Calculated properties

Formula & Symmetry & System & Method & Remark & Formation energy E$_{f}$ [eV] \\
\hline
Ca$_{6}$Ag$_{16}$N & Im-3m & neutral Ag vacancy (6-fold site), 46 atoms per supercell, pure elements as reference & r2SCAN+D4 & - & 0.76 \\
In$_{5}$Al$_{2}$As$_{7}$ & P1 & neutral In antisite on the As site (site 6 of 7), 28 atoms per supercell, pure elements as reference & r2SCAN & - & 2.62 \\
CdZn$_{6}$Se$_{7}$ & R3m & neutral interstitial O, 42 atoms per supercell, pure elements as reference & r2SCAN & - & 0.10 \\
La$_{2}$Ni$_{3}$IrSn$_{4}$ & P-4m2 & neutral La vacancy, 30 atoms per supercell, pure elements as reference & rev-vdW-DF2 & doubtful: it includes the strain energy of another functional's geometry & 3.85 \\
HfTiInN & P-3m1 & neutral N vacancy (next to 6 Ti), 32 atoms per supercell, pure elements as reference & r2SCAN+SOC & doubtful: it includes the strain energy of another functional's geometry & 4.84 \\
FrKAu$_{4}$P$_{2}$ & I-4m2 & neutral P self-interstitial, 32 atoms per supercell, pure elements as reference & r2SCAN & - & 1.98 \\
PdAl$_{6}$Ge$_{2}$ & P31m & neutral interstitial H, 27 atoms per supercell, pure elements as reference & PBEsol & - & 0.40 \\
BaAu$_{8}$Cu$_{4}$ & C2/m & neutral Au antisite on the Cu site, 26 atoms per supercell, pure elements as reference & PET-MAD-S 1.6 (machine-learned potential) & - & -0.09 \\
In$_{2}$Al$_{3}$P$_{4}$Sb & Cm & neutral Al antisite on the P site (next to 1 Al and 3 In), 30 atoms per supercell, pure elements as reference & PBEsol & - & 3.02 \\
CrMnRh$_{6}$ & P-6m2 & neutral Rh vacancy (site 2 of 2), 24 atoms per supercell, pure elements as reference & PBEsol & doubtful & 2.28 \\
FrNiBr$_{3}$ & P6$_{3}$/mmc & neutral Br antisite on the Ni site, 30 atoms per supercell, pure elements as reference & r2SCAN & - & 4.17 \\
CsBaIrH$_{6}$ & F-43m & neutral Ba self-interstitial, 72 atoms per supercell, pure elements as reference & HSE06 & doubtful: it includes the strain energy of another functional's geometry & 2.78 \\
MgZnO2 & P63mc & neutral Mg vacancy, 32-atom cell, from the pure elements & SCAN & doubtful: it includes the strain energy of another functional's geometry & 8.68 \\
ScMoO4F & C2/m & neutral F interstitial, 28-atom cell, from the pure elements & HSE06 & - & 0.52 \\
Sc$_{3}$ZnN & Imma & neutral Sc vacancy (13-fold site), 30 atoms per supercell, pure elements as reference & LDA & doubtful: it includes the strain energy of another functional's geometry & 3.51 \\
Hf$_{3}$Ti$_{2}$C$_{2}$N$_{3}$ & Imm2 & neutral C vacancy (next to 2 Hf and 4 Ti), 50 atoms per supercell, pure elements as reference & SevenNet-0 (machine-learned potential) & - & 1.72 \\
K3Ir2O6 & R-3 & neutral Ir vacancy (site 1 of 3), 44-atom cell, from the pure elements & TM & doubtful: it includes the strain energy of another functional's geometry & 2.09 \\
Pd$_{7}$Au$_{6}$Sn$_{3}$ & P4/mmm & neutral Au antisite on the Sn site (next to 4 Au and 8 Pd), 32 atoms per supercell, pure elements as reference & r2SCAN & - & 0.61 \\
ordered PtSe$_{1.8}$Te$_{0.2}$ & P1 & neutral Se vacancy (site 2 of 9), 30 atoms per supercell, pure elements as reference & r2SCAN+rVV10 & - & 2.07 \\
RbNaZnS2 & C2/c & neutral Rb vacancy, 30-atom cell, from the pure elements & PBEsol & - & 2.99 \\
KMg$_{4}$Sb$_{3}$ & P4/mmm & neutral Sb antisite on the Mg site, 32 atoms per supercell, pure elements as reference & r2SCAN+D3(BJ) & doubtful & 2.18 \\
La$_{5}$Ag$_{2}$Zn & I4/mcm & neutral Zn vacancy, 32 atoms per supercell, pure elements as reference & r2SCAN & - & 1.12 \\
PdAuAgIn & P4$_{2}$/mmc & neutral In vacancy, 32 atoms per supercell, pure elements as reference & PBEsol & - & 1.59 \\
InGa$_{6}$As$_{3}$Sb$_{4}$ & Imm2 & neutral Sb vacancy (site 1 of 4), 28 atoms per supercell, pure elements as reference & LDA & doubtful: it includes the strain energy of another functional's geometry & 2.22 \\